First-principles data

* AsHgP, (11-20) slab, thickness: approx. 9 Å, indexing: ordered cell, substitution: Bi for outermost P: r²SCAN electron affinity 4.06 eV
* HgMg2Te5Zn2(100) surface (Imm2), film thickness 4.4 Å: HISS electron affinity 2.97 eV